Calculated properties

Calculations on the substitutional Co-F pair (both on Cu sites) in cubic Cu (copper) (Fm-3m, #225) (separated by 2.12 Å, their lattice sites by 2.53 Å, 2 host atoms adjacent to both, 108-site supercell) with RPBE on rescaled r²SCAN geometries (remark: the same calculation in r2SCAN missed its lab check on indium's pairs in Cu and Ag) yield a binding energy (positive if they attract) of -0.001 eV.

Calculations on the W_Ru-C_i pair in hexagonal Ru (ruthenium metal) (P63/mmc, #194) (96-site supercell, pair separation 3.60 Å, 2 common host neighbors, C coordinated by 6 Ru) with DFT (r2SCAN) (remark: not checked against measurements) yield a binding energy (positive if they attract) of 0.042 eV.

With r²SCAN+rVV10 on rev-vdW-DF2 geometries, we obtain for one Sc atom on free-standing monolayer 1H-TaS2 with O in place of one S of the upper face (remark: this method missed its lab check; noisy, as this method makes the sheet falsely magnetic) a binding energy (at its deepest site, against the free atom, positive if bound) of 6.89 eV, an energy relative to the free atom (at the transition state for passing through) of -2.73 eV, an energy relative to an adatom on the pristine sheet (at its deepest site) of -0.63 eV and an energy relative to an adatom on the pristine sheet (at the transition state for passing through) of 3.53 eV.

With HSE06+rVV10 on r²SCAN+rVV10 geometries, we obtain for single tungsten adatom on suspended monolayer PtS2 (1T polytype) without defects (remark: the same calculation in r2SCAN+rVV10 missed its lab check; may not be converged; at its deepest site the atom has taken the place of one Pt, which it pushed off) a binding energy (at its deepest site, against the free atom, positive if bound) of 5.76 eV.

With RPBE on rescaled r²SCAN geometries, we obtain for the W-O pair (W on Mo's site and interstitial O) in Mo (Im-3m) (108-site supercell, 3.79 Å apart, sharing 1 host neighbour, O beside 4 Mo) (remark: not checked against measurements) a binding energy (positive if they attract) of -0.003 eV.

Calculations on the Mn_Co-O_i pair in cubic Co (cobalt) (Fm-3m, #225) (108 sites, d = 3.98 Å, 1 shared host neighbour, O 6-fold coordinated by Co, parallel magnetic moments) with DFT (r2SCAN) (remark: not checked against measurements; r2SCAN overstates cobalt's moment) yield a binding energy (positive if they attract) of -0.011 eV.

With HSE06+rVV10 on r²SCAN+rVV10 geometries, we obtain for Re single atom + V_S(top) in free-standing 1T-SnS2 monolayer (remark: the same calculation in r2SCAN+rVV10 missed its lab check; a lower state that displaces an atom of the sheet isn't counted) a binding energy (at its deepest site, against the free atom, positive if bound) of 5.05 eV and an energy relative to an adatom on the pristine sheet (at its deepest site) of -1.02 eV.

Calculations on the Cu-O pair (Cu on Ni's site and O off-centre on a vacant Ni site) in NiAl (Pm-3m) (CsCl type structure, 108-site supercell, 4.94 Å apart, on lattice sites 4.05 Å apart, sharing no host neighbours, O beside 4 Al and 1 Ni) with RPBE on rescaled r²SCAN geometries (remark: not checked against measurements; may include binding to the vacancy beside O) yield a binding energy (positive if they attract) of 0.008 eV.

Calculations on the substitutional Ti-P pair (both on Al sites) in cubic Al (aluminum) (Fm-3m, #225) (separated by 4.18 Å, their lattice sites by 3.99 Å, 4 host atoms adjacent to both, 108-site supercell) with PBEsol on rescaled r²SCAN geometries (remark: the same calculation in r2SCAN missed its lab check on indium's pairs in Cu and Ag) yield a binding energy (positive if they attract) of 0.123 eV.

Calculations on a lone Re atom on free-standing graphene with a N–O alternately co-doped double vacancy (4 rim atoms substituted) with rev-vdW-DF2 on r²SCAN+rVV10 geometries (remark: the same calculation in r2SCAN+rVV10 missed its lab check; a lower state that displaces an atom of the sheet isn't counted) yield a binding energy (at its deepest site, against the free atom, positive if bound) of 4.24 eV and an energy relative to an adatom on the pristine sheet (at its deepest site) of -4.19 eV.

Calculations on Re adatom on free-standing 1H-phase MoS2 monolayer with three missing S columns about a single ring with RPBE on r²SCAN+rVV10 geometries (remark: the same calculation in r2SCAN+rVV10 missed its lab check; a lower state that displaces an atom of the sheet isn't counted) yield a binding energy (at its deepest site, against the free atom, positive if bound) of 5.77 eV and an energy relative to an adatom on the pristine sheet (at its deepest site) of -4.79 eV.

With RPBE on rescaled r²SCAN geometries, we obtain for the Cu_Ru-N_i pair in cubic RuAl (ruthenium aluminide) (Pm-3m, #221) (CsCl-type structure, 108-site supercell, separation 2.18 Å, 2 shared host neighbours, N with 2 Al and 3 Ru neighbours) (remark: not checked against measurements) a binding energy (positive if they attract) of -0.204 eV.

With RPBE on r²SCAN+rVV10 geometries, we obtain for isolated Sr atom on defective free-standing ML GaS (one V_S, upper face) (remark: the same calculation in r2SCAN+rVV10 missed its lab check) a binding energy (at its deepest site, against the free atom, positive if bound) of 2.04 eV, an energy relative to the free atom (at the transition state for passing through) of 0.00 eV, an energy relative to an adatom on the pristine sheet (at its deepest site) of -1.19 eV and an energy relative to an adatom on the pristine sheet (at the transition state for passing through) of 0.85 eV.

Calculations on one Sc atom on substrate-free monolayer 1H-WSe2 with a W-centred vacancy including three of its first-shell Se atoms (cut from the top face) with RPBE on r²SCAN+rVV10 geometries (remark: the same calculation in r2SCAN+rVV10 missed its lab check) yield a binding energy (at its deepest site, against the free atom, positive if bound) of 5.63 eV, an energy relative to the free atom (at the transition state for passing through) of -5.19 eV, an energy relative to an adatom on the pristine sheet (at its deepest site) of -4.72 eV and an energy relative to an adatom on the pristine sheet (at the transition state for passing through) of -4.28 eV.

With r²SCAN+rVV10, we obtain for one Cs atom on suspended single-layer 1H-MoSe2 containing one Mo vacancy (remark: this method missed its lab check) a binding energy (at its deepest site, against the free atom, positive if bound) of 3.24 eV, an energy relative to the free atom (at the transition state for passing through) of 1.55 eV, an energy relative to bulk Cs (at its deepest site) of -2.47 eV, an energy relative to bulk Cs (at the transition state for passing through) of 2.33 eV, an energy relative to an adatom on the pristine sheet (at its deepest site) of -1.41 eV and an energy relative to an adatom on the pristine sheet (at the transition state for passing through) of 3.38 eV.

Calculations on the F-O complex (off-center substitutional F at the Rh site, interstitial O) in cubic Rh (metallic rhodium) (Fm-3m, #225) (supercell: 108 sites, separation: 2.81 Å, shared host neighbors: none, Rh neighbors: 3 for F, 4 for O) with RPBE on rescaled r²SCAN geometries (remark: not checked against measurements; may include binding to the vacancy beside F; the interaction reaches far, so further shells and periodic images may matter) yield a binding energy (positive if they attract) of 0.339 eV.